| crystal | case | theory | remark | result |
|---|---|---|---|---|
| dissociation of SiClI3* into SiClI2* and I* on the Si-terminated HfSi(210) surface (lattice parameters b < c < a) | - | rev-vdW-DF2 | not checked against measurements; an adsorbate has partly split; a pose with a barely broken bond is lower | reaction energy relative to isolated adsorbed species, without coadsorbate interactions -0.59 eV |
| bare alpha-quartz SiO2 (0001) with bridging-oxygen (siloxane) termination | reaction H2S → SH* + H* (dissociative adsorption), in-plane supercell area of 1.44 nm² | HSE06-D3(BJ)//r2SCAN+rVV10 | not checked against measurements | ΔE_rxn relative to the separated reactants, best site found -0.19 eV |
| splitting of chemisorbed CH2CHNH2 into adsorbed CHCHNH2 and a hydrogen adatom on Al-terminated Ni2Al3(10-11) | - | RPBE//rev-vdW-DF2 | not checked against measurements | reaction energy relative to isolated adsorbed species, without coadsorbate interactions 0.31 eV |
| amorphous phase of CaMgSi2O6 | reaction Mg-O + HF → Mg-F + H-O of one molecule with one Mg-O bond, at one 2 Å bond picked for a low transition state, with the attacked Mg bonded to 5 O, and the leaving O to 1 Si, 2 Mg and 1 Ca at angles of 93°, 113° and 118° to the bond | r2SCAN on r2SCAN+rVV10 geometries | the same calculation in r2SCAN+rVV10 missed its lab check on reaction energies; a learned potential made the glass; other bonds change too; the search is unsure in glasses with a metal; the molecule splits at another bond first; the attacked bond doesn't fully break | Δ_rE relative to the infinitely separated molecule and glass, negative if exoergic -1.36 eV |
| the reaction SiHC(CH3)(NCH3)2* → SiC(CH3)(NCH3)2* + H* on Co(0001) | - | r2SCAN+rVV10//rev-vdW-DF2 | not checked against measurements; its magnetic state may differ from rev-vdW-DF2's | reaction energy relative to isolated adsorbed species, without coadsorbate interactions -0.92 eV |
| reaction Hf(NH3)(Cp)* → Hf(Cp)* + NH3* on Hf/N-terminated HfN(100) | - | RPBE//rev-vdW-DF2 | this method puts whole depositions too far uphill | reaction energy relative to isolated adsorbed species, without coadsorbate interactions -0.61 eV |
| surface reaction cyclo[C(CH3)CH2CH2CHCH]* → MeCpH* + H* over the (100) facet of Rh | MeCpH: 1-methylcyclopentadiene | rev-vdW-DF2 | not checked against measurements | reaction energy relative to isolated adsorbed species, without coadsorbate interactions -0.48 eV |
| the reaction Si3H8* → SiH3SiH2* + SiH3* on Ni/Si-terminated NiSi(111) precovered with 1.3 iPr-amd per nm² | 1.54 nm² cell, iPr-amd: N,N'-diisopropylacetamidinate | r2SCAN+rVV10//rev-vdW-DF2 | not checked against measurements; an adsorbed state may be short-lived; only a state on top of the layer, and a chemisorbed one may have been missed; it may split as it lands | reaction energy relative to isolated adsorbed species, without coadsorbate interactions -1.81 eV |
| the reaction Ti(cyclo[CCHCHCHCH])(Cp)* → Ti(Cp)* + cyclo[CCHCHCHCH]* on Si/Ti-terminated C54-TiSi2(131) (axes a < b < c) | - | rev-vdW-DF2 | this method puts whole depositions too far uphill; an adsorbate's ring lies on the surface, and has nearly left its metal | reaction energy relative to isolated adsorbed species, without coadsorbate interactions -0.05 eV |
| adsorbed AlHI → adsorbed AlI + adsorbed H on η2-CuAl(001) with Al/Cu termination, lattice axes labelled so that b < c < a | - | rev-vdW-DF2 | this method puts whole depositions too far uphill | reaction energy relative to isolated adsorbed species, without coadsorbate interactions 0.15 eV |
| amorphous phase of TeO2 | reaction Te-O + NH3 → Te-NH2 + H-O of one molecule with one Te-O bond, a single typical 1.99 Å bond between the attacked Te (bound to 4 O) and the leaving O (bound to 2 Te, bond angle 123°) | PBE0-D3(BJ) on r2SCAN+rVV10 geometries | the same calculation in r2SCAN+rVV10 missed its lab check on reaction energies; a learned potential made the glass; other bonds change too; the attacked bond doesn't fully break | Δ_rE relative to the infinitely separated molecule and glass, negative if exoergic 0.63 eV |
| HCOOH* → COOH* + H* on Ru(0001) with 1.3 2,3-dimethylbutadiene molecules per nm² preadsorbed | 1.59 nm² cell, dmbd: 2,3-dimethylbutadiene | rev-vdW-DF2 | not checked against measurements | reaction energy relative to isolated adsorbed species, without coadsorbate interactions -0.95 eV |
| NH2* → NH* + H* on Ru/Si-terminated CsCl-type RuSi(110) with 14.4 Si/nm² preadsorbed | in-plane cell area 0.97 nm² | r2SCAN+rVV10//rev-vdW-DF2 | not checked against measurements; the surface itself rearranges | reaction energy relative to isolated adsorbed species, without coadsorbate interactions -0.38 eV |
| the reaction Cu(CH3N(CH3)CH2C(CH3)O)(dmap)* → Cu(dmap)* + CH3N(CH3)CH2C(CH3)O* on Al/Cu-terminated θ-CuAl2(101) | dmap: 1-dimethylamino-2-propoxide | optB88-vdW//rev-vdW-DF2 | this method puts whole depositions too far uphill; a bond is so stretched that an adsorbate may be little more than its pieces | reaction energy relative to isolated adsorbed species, without coadsorbate interactions -1.25 eV |
| porous methylated silica glass (SiCOH) containing two CH3 groups per three Si (modeled by Si27C18O45H54) | reaction Si-CH3 + H2S → Si-SH + CH4 of one molecule with one Si-CH3 bond, lowest value found among bonds of this type | rev-vdW-DF2 on r2SCAN+rVV10 geometries | the same calculation in r2SCAN+rVV10 missed its lab check on reaction energies; the glass is a bond-switching model | reaction energy ΔE (from the isolated molecule and bare glass, byproduct released as gas, negative if favorable) -0.68 eV |
| HCOOH* → HCOO* + H* on Ir(111) precovered with 3.9 CO/nm² | in-plane cell area 1.03 nm² | r2SCAN+rVV10//rev-vdW-DF2 | not checked against measurements | reaction energy relative to isolated adsorbed species, without coadsorbate interactions -0.59 eV |
| fivefold site on the (01-12) surface of GaF3 | ligand transfer F* + SiCl4 → Cl* + SiFCl3, which hands Cl to a top Ga atom (originally bonded to 5 F; already with 2 Cl in place of as many F), surface area of 2.01 nm² per cell | r2SCAN+rVV10 | not checked against measurements; other bonds change too | reaction energy with products still adsorbed, relative to the separated reactants -1.01 eV |
| a-Si3N4 with 4.3 NH2/nm² and 4.3 NH/nm² | etch step (*N)3Si(NH2) + HF(g) + H2O(g) → (*N)2SiF(NH2) + *NH + H2O(g) (HF breaking the Si-N back bond, with H2O as the proton's relay), at the Si atom initially coordinated to four N atoms at 1.73, 1.73, 1.79 and 1.79 Å, breaking the 1.79 Å bond, 1.16 nm² supercell | rev-vdW-DF2//r2SCAN+rVV10 | not checked against measurements; one patch of a glass that a learned potential made; one site of one small amorphous model; the product has a lower form; the surface is metastable, as it has a lower form | reaction energy ΔE at the most favourable site found (isolated reactants to isolated products) -1.90 eV |
| LiF(100) | ligand transfer F* + Hacac → acac* + HF, which hands acac to a top Li atom (originally bonded to 5 F), 1.18 nm² cell | rev-vdW-DF2//r2SCAN+rVV10 | not checked against measurements; other bonds change too | reaction energy with products still adsorbed, relative to the separated reactants 1.28 eV |
| bond scission in CH2CHCHCH2* yielding CH2CHCHCH* + H* on hexagonal MoSi2(10-11) terminated by Si atoms | - | r2SCAN+rVV10//rev-vdW-DF2 | not checked against measurements | reaction energy relative to isolated adsorbed species, without coadsorbate interactions -0.30 eV |
| surface reaction Ta(CH3)(NH)Cl2* → Ta(CH3)Cl2* + NH* on the N termination of ε-phase TaN(10-11) | - | RPBE//rev-vdW-DF2 | this method puts whole depositions too far uphill | reaction energy relative to isolated adsorbed species, without coadsorbate interactions 0.18 eV |
| amorphous Ga2O3 | reaction Ga-O + H2S → Ga-SH + H-O of one molecule with one Ga-O bond, at one 1.91 Å bond picked for a low transition state, with the attacked Ga bonded to 5 O, and the leaving O to 3 Ga at angles of 120° and 121° to the bond | rev-vdW-DF2 on r2SCAN+rVV10 geometries | the same calculation in r2SCAN+rVV10 missed its lab check on reaction energies; a learned potential made the glass; other bonds change too; the search is unsure in glasses with a metal; the attacked bond doesn't fully break | Δ_rE relative to the infinitely separated molecule and glass, negative if exoergic 0.57 eV |
| CH3CH(CH3)NH2(a) → CH3CH(CH3)NH(a) + H(a) on CoSi2(110)-Co/Si | - | RPBE//rev-vdW-DF2 | not checked against measurements | reaction energy relative to isolated adsorbed species, without coadsorbate interactions -0.11 eV |
| bond scission of adsorbed Al(CH3)Cl2 that gives AlCl2* and CH3* on the Al-terminated (100) surface of NiAl | - | r2SCAN+rVV10//rev-vdW-DF2 | this method puts whole depositions too far uphill | reaction energy relative to isolated adsorbed species, without coadsorbate interactions 0.19 eV |